DFT results

| formula | space group | case | functional | remark | result |
|---|---|---|---|---|---|
| Na4AsBr | I4/mmm | - | PET-OMAD-S (machine-learned potential) | - | softest optical mode frequency at q = 0 (negative if unstable) 43.21 cm-1 |
| MoTe2 | - | sheet | r²SCAN+rVV10 | - | softest optical mode frequency at q = 0 (negative if unstable) 118.0 cm-1 |
| Ni2SiAl | P4/mmm | - | PBE | - | softest optical mode frequency at q = 0 (negative if unstable) 116.2 cm-1 |
| PdNi3Si8 | Cmmm | - | SevenNet-0 (machine-learned potential) | - | softest optical mode frequency at q = 0 (negative if unstable) -29.42 cm-1 |
| CdAl2SiO6 | P-3m1 | - | MACE-MPA-0+D3(BJ) (machine-learned potential) | - | softest optical mode frequency at q = 0 (negative if unstable) 59.94 cm-1 |
| zirconium(IV) selenide | - | 2D form, in-plane uniaxial ε = +6%, ⊥ shortest lattice translation | PBEsol | - | softest optical mode frequency at q = 0 (negative if unstable) 91.78 cm-1 |
| diindium trisulfide | Cc | - | r2SCAN | - | softest optical mode frequency at q = 0 (negative if unstable) 49.36 cm-1 |
| LaCu2 | P6/mmm | - | PBE | - | softest optical mode frequency at q = 0 (negative if unstable) 112.0 cm-1 |
| ScZnAlO4 | R3m | +2% biaxial strain in the (0001) plane | PBEsol | - | softest optical mode frequency at q = 0 (negative if unstable) 109.4 cm-1 |
| Au2NiSn3 | R-3c | - | SevenNet-0 (machine-learned potential) | - | softest optical mode frequency at q = 0 (negative if unstable) 26.42 cm-1 |
| beta-tridymite silicon(IV) oxide | P6_3/mmc | under uniaxial strain of +1.6% in the [0001] direction | PBEsol | - | softest optical mode frequency at q = 0 (negative if unstable) -88.79 cm-1 |
| In2GaAlS6 | R3 | - | SevenNet-l3i5 (machine-learned potential) | - | softest optical mode frequency at q = 0 (negative if unstable) 63.95 cm-1 |
| trigonal tellurium | - | -1% (10-10) biaxial strain | PBE+D3(BJ) | - | softest optical mode frequency at q = 0 (negative if unstable) 81.16 cm-1 |
| BaSbCl | Cc | uniaxially strained by +1.5% along [010], zero transverse strain | SevenNet-0+D3(BJ) (machine-learned potential) | doubtful: it relaxed to a cell whose proportions differ from the given one's by over 8% | softest optical mode frequency at q = 0 (negative if unstable) 32.13 cm-1 |
| RbBiO3 | Pm-3m | - | BLYP | - | softest optical mode frequency at q = 0 (negative if unstable) 73.88 cm-1 |
| hcp Ag | P63/mmc | +1% uniaxial strain along [0001] | PBE | - | softest optical mode frequency at q = 0 (negative if unstable) 62.50 cm-1 |
| TaAs | I41md | +1% biaxial strain in the (001) plane, other dimensions held | MACE-MPA-0 (machine-learned potential) | - | softest optical mode frequency at q = 0 (negative if unstable) 108.0 cm-1 |
| PbMgSSe | R3m | - | PET-OMat-S (machine-learned potential) | - | softest optical mode frequency at q = 0 (negative if unstable) 35.23 cm-1 |
| Ge11Sn | P3m1 | - | GFN1-xTB (tight binding) | - | softest optical mode frequency at q = 0 (negative if unstable) 28.34 cm-1 |
| Mg2Zn2S3Se | P3m1 | - | PBE | - | softest optical mode frequency at q = 0 (negative if unstable) 54.91 cm-1; average electronic part of the relative permittivity 5.171; n_∞ (orientational average) 2.274 |
| TaNb2P3 | Immm | - | PET-MAD-S 1.6 (machine-learned potential) | - | softest optical mode frequency at q = 0 (negative if unstable) -125.5 cm-1 |
| In6NI3 | Fm-3m | - | PET-MAD-S 1.6 (machine-learned potential) | - | softest optical mode frequency at q = 0 (negative if unstable) -151.5 cm-1 |
| HfSi2C3 | P3m1 | - | SevenNet-l3i5 (machine-learned potential) | - | softest optical mode frequency at q = 0 (negative if unstable) 70.84 cm-1 |
| CdZnSSe | P3m1 | P = 1 GPa | LDA | - | softest optical mode frequency at q = 0 (negative if unstable) 29.94 cm-1 |